Computed values

Calculations on a (110) film of HfAuAg (about 8 Å thick, with Cu for the outermost Ag) with r2SCAN meta-GGA yield a workfunction of 4.33 eV.

With r2SCAN meta-GGA, we obtain for tetragonal Pd$_{2}$LaMg$_{2}$(100) in I4/mmm (4.1 Å slab) a workfunction of 3.40 eV.

Calculations on tetragonal Pd$_{8}$Ir(001) in I4/mmm (3.9 Å slab) with r2SCAN meta-GGA yield a workfunction of 4.95 eV.

Calculations on tetragonal Zr$_{2}$O(001) in P4$_{2}$/mnm (4.9 Å slab) with DFT-LDA yield a workfunction of 3.58 eV.